Computed values

At the ωB97M-V/SMD//B3LYP-D4 level, the aqueous cleavage of the Si-Si bond of Si(SiH3)(OH)2-SiH3 (a cluster model of silicon) by OH⁻ (6 further explicit waters, etchant at 1 mol/L, associative path) (remark: this method missed its lab check) shows a ΔG of the reactant complex vs. separated reactants (25 °C) of -24.6 kJ mol⁻¹, a Gibbs free energy of the first transition state (Si-O bond formation and 2 H transfers) relative to the separated reactants at 25 °C of 28.6 kJ mol⁻¹, a G$_{rel}$ of the 1st intermediate (adduct, T = 25 °C, referenced to separated reactants) of 2.5 kJ mol⁻¹, a Gibbs energy change from the separated reactants to transition state 2 (Si–Si bond scission) at 25 °C of 7.7 kJ mol⁻¹, a free energy of intermediate 2, with the bond cleaved and a new group on the centre, relative to the isolated reactants at 25 °C of -24.6 kJ mol⁻¹ and a ΔG‡ for H transfer via TS3 measured from the separated reactants at 25 °C of -19.7 kJ mol⁻¹. At the LC-ωPBE-D3(BJ)/SMD//B3LYP-D4 level, the aqueous cleavage of the Si-N bond of Si(SiH3)3-NHSiH3 (a cluster model of silicon-rich nitride) by OH⁻ (3 further explicit waters, etchant at 1 mol/L, associative path) (remark: this method missed its lab check) shows a ΔG of the reactant complex vs. separated reactants (25 °C) of 31.4 kJ mol⁻¹, a ΔG$_{TS1}$ relative to the sum of the isolated reactants (Si–O bond making, T = 25 °C) of 47.5 kJ mol⁻¹, a Gibbs energy of the addition intermediate at 25 °C measured from the isolated reactants of 31.5 kJ mol⁻¹, a free energy of the second transition state (Si–N bond breaking and hydrogen transfer) with respect to the isolated reactants at 25 °C of 65.3 kJ mol⁻¹ and a Gibbs free energy change from the separated reactants to the product complex at 25 °C of -16.8 kJ mol⁻¹. At the PBE0-D3(BJ)/SMD//B3LYP-D4 level, the aqueous cleavage of the Si-O bond of Si(CH3)(OH)2-OSiH3 (a cluster model of a low-k organosilicate) by OH⁻ (2 further explicit waters, etchant at 1 mol/L, associative path) (remark: this method missed its lab check) shows a ΔG of the reactant complex vs. separated reactants (25 °C) of -18.7 kJ mol⁻¹, a ΔG$_{TS1}$ relative to the sum of the isolated reactants (Si–O bond making, T = 25 °C) of 41.5 kJ mol⁻¹, a Gibbs energy of the addition intermediate at 25 °C measured from the isolated reactants of 22.2 kJ mol⁻¹, a ΔG‡(TS2) with respect to the separated reactants for Si–O bond scission at 25 °C of 32.3 kJ mol⁻¹ and a Gibbs free energy change from the separated reactants to the product complex at 25 °C of -28.1 kJ mol⁻¹. At the ωB97M-V/SMD//B3LYP-D4 level, H$_3$O⁺-mediated Al–N bond hydrolysis in Al(OH)F(H$_2$O)–NHAl(OH)$_2$(H$_2$O) (AlN cluster model) in aqueous solution (3 extra explicit H2O, [etchant] = 1 M, hydrolysis pathway) (remark: this method missed its lab check; includes the metal's uptake of water; the metal may hold too few waters; forms with a further bridge, which can be much lower, were left out) shows a ΔG of the reactant complex vs. separated reactants (25 °C) of -42.6 kJ mol⁻¹, a TS Gibbs energy relative to the separated reactants at 25 °C (Al-N breaks, H transfers) of 30.9 kJ mol⁻¹ and a Gibbs free energy change from the separated reactants to the product complex at 25 °C of -93.6 kJ mol⁻¹. According to r2SCAN-D4/SMD//B3LYP-D4, Si-O bond cleavage in Si(OH)$_2$-O of ring Si(OH)$_2$O(SiH$_2$O)$_4$ by H$_2$PO$_4$⁻ in water (SiO$_2$ cluster model) (associative attack at 1 molar etchant, with 3 more water molecules included explicitly) (remark: this method missed its lab check) has a ΔG of the reactant complex vs. separated reactants (25 °C) of 1.5 kJ mol⁻¹, a ΔG$_{TS1}$ relative to the sum of the isolated reactants (Si–O bond making, T = 25 °C) of 28.5 kJ mol⁻¹, a Gibbs energy of the addition intermediate at 25 °C measured from the isolated reactants of 24.5 kJ mol⁻¹, a free energy of the second transition state (Si–O bond breaking and hydrogen transfer) with respect to the isolated reactants at 25 °C of 42.9 kJ mol⁻¹ and a Gibbs free energy change from the separated reactants to the product complex at 25 °C of -5.2 kJ mol⁻¹. At the r2SCAN-D4/SMD//B3LYP-D4 level, the breaking of the Si-N bond of the SiN_x model cluster Si(OH)F$_2$-NHSiH$_3$ by the H$_3$PO$_4$/H$_3$O⁺ pair in water (3 extra explicit H2O, [preassociated etchant] = 1 M, associative mechanism) (remark: this method missed its lab check) shows a ΔG of the reactant complex vs. separated reactants (25 °C) of 26.3 kJ mol⁻¹, a ΔG$_{TS1}$ relative to the sum of the isolated reactants (Si–O bond making, T = 25 °C) of 51.4 kJ mol⁻¹, a G$_{rel}$ of the 1st intermediate (adduct, T = 25 °C, referenced to separated reactants) of 31.3 kJ mol⁻¹, a Gibbs free energy of the second transition state (H transfer) relative to the separated reactants at 25 °C of 37.6 kJ mol⁻¹, a Gibbs free energy change from the separated reactants to the second intermediate, an adduct, at 25 °C of -1.9 kJ mol⁻¹ and a Gibbs free energy change from the separated reactants to the product complex at 25 °C of -40.6 kJ mol⁻¹. According to ωB97M-V/C-PCM//B3LYP-D4, the Si–Br bond-breaking reaction of Si(SiH$_3$)$_3$–Br, a cluster model for Si following halogen-based etching, with OH⁻(aq) (1 extra explicit H2O, 1 M etchant, direct path, no adduct) (remark: this method missed its lab check; with so few waters the separated reactants lie too high, so the etchant seems too reactive) has a ΔG of the reactant complex vs. separated reactants (25 °C) of 30.6 kJ mol⁻¹ and a Gibbs free energy change from the separated reactants to the product complex at 25 °C of -144.5 kJ mol⁻¹. At the ωB97M-V/C-PCM//B3LYP-D4 level, the aqueous Si(OH)F$_2$-OSiH$_3$ + OH⁻ reaction (Si–O cleavage, SiO$_2$ cluster model) (associative attack at 1 molar etchant, with 2 more water molecules included explicitly) (remark: this method missed its lab check) shows a ΔG of the reactant complex vs. separated reactants (25 °C) of -54.1 kJ mol⁻¹, a Gibbs free energy of the first transition state (Si-O bond formation and 2 H transfers) relative to the separated reactants at 25 °C of -9.0 kJ mol⁻¹, a Gibbs energy of the addition intermediate at 25 °C measured from the isolated reactants of -78.0 kJ mol⁻¹, a ΔG‡(TS2) with respect to the separated reactants for Si–O bond scission at 25 °C of -23.9 kJ mol⁻¹ and a Gibbs free energy change from the separated reactants to the product complex at 25 °C of -65.4 kJ mol⁻¹. According to ωB97M-V/C-PCM//B3LYP-D4, oxidation of the Si-Si bond of a cluster-model native oxide of silicon, SiH(OSiH$_3$)$_2$-SiH$_3$, by H$_2$O$_2$ with added HCl in water (microsolvated by 3 additional waters, 1 M etchant with its components preassociated, oxidation in a single step) (remark: this method missed its lab check) has a ΔG of the reactant complex vs. separated reactants (25 °C) of 43.6 kJ mol⁻¹, a free-energy barrier relative to infinitely separated reactants, 2 Si-O bonds form, Si-Si breaks, O-O breaks, 3 H transfers, 25 °C of 121.4 kJ mol⁻¹ and a Gibbs free energy change from the separated reactants to the product complex at 25 °C of -526.8 kJ mol⁻¹. At the LC-ωPBE-D3(BJ)/SMD//B3LYP-D4 level, the aqueous cleavage of the Ge-Ge bond of Ge(OGeH3)3-GeH3 (a cluster model of germanium under its native oxide) by F⁻ (associative attack at 1 molar etchant, with 3 more water molecules included explicitly) (remark: this method missed its lab check) shows a ΔG of the reactant complex vs. separated reactants (25 °C) of 36.0 kJ mol⁻¹, a ΔG$_{TS1}$ relative to the sum of the isolated reactants (Ge–F bond making, T = 25 °C) of 50.3 kJ mol⁻¹, a G$_{rel}$ of the 1st intermediate (adduct, T = 25 °C, referenced to separated reactants) of 44.4 kJ mol⁻¹, a free energy of intermediate 2, with the bond cleaved and a new group on the centre, relative to the isolated reactants at 25 °C of 145.4 kJ mol⁻¹, a G(Int3) − G(separated reactants) at 25 °C (Int3: bond cleaved, new group on the centre) of 136.9 kJ mol⁻¹ and a relative Gibbs energy of TS4 (hydrogen transfer, 25 °C, separated reactants taken as zero) of 137.3 kJ mol⁻¹. At the r2SCAN-D4/SMD//B3LYP-D4 level, the reaction of Si(OH)$_2$F-OH with HF and H$_3$PO$_4$ in water that cleaves its Si-O bond (3 extra explicit H2O, [preassociated etchant] = 1 M, associative mechanism) (remark: this method missed its lab check) shows a ΔG of the reactant complex vs. separated reactants (25 °C) of 15.3 kJ mol⁻¹, a free energy of TS1 (Si–F formation with H transfer) relative to the isolated reactants at 25 °C of 32.4 kJ mol⁻¹, a G$_{rel}$ of the 1st intermediate (adduct, T = 25 °C, referenced to separated reactants) of 4.0 kJ mol⁻¹, a Gibbs free energy change from the separated reactants to the second intermediate, an adduct, at 25 °C of 16.4 kJ mol⁻¹, a free energy of adduct intermediate IM3 with respect to the isolated reactants at 25 °C of 10.0 kJ mol⁻¹ and a relative Gibbs energy of TS3 (Si-O scission, 25 °C, separated reactants = 0) of 19.5 kJ mol⁻¹. At the LC-ωPBE-D3(BJ)/SMD//B3LYP-D4 level, the aqueous cleavage of the Si-Si bond of SiH(OSiH3)(SiH3)-SiH3 (a cluster model of silicon's native oxide) by OH⁻ with N(CH3)4⁺ (3 extra explicit H2O, [preassociated etchant] = 1 M, associative mechanism) (remark: this method missed its lab check) shows a ΔG of the reactant complex vs. separated reactants (25 °C) of 23.3 kJ mol⁻¹, a G$_{rel}$ of the 1st intermediate (adduct, T = 25 °C, referenced to separated reactants) of 3.5 kJ mol⁻¹, a Gibbs energy change from the separated reactants to transition state 2 (Si–Si bond scission) at 25 °C of 24.5 kJ mol⁻¹, a free energy of intermediate 2, with the bond cleaved and a new group on the centre, relative to the isolated reactants at 25 °C of 9.8 kJ mol⁻¹ and a Gibbs free energy change from the separated reactants to the product complex at 25 °C of -98.1 kJ mol⁻¹.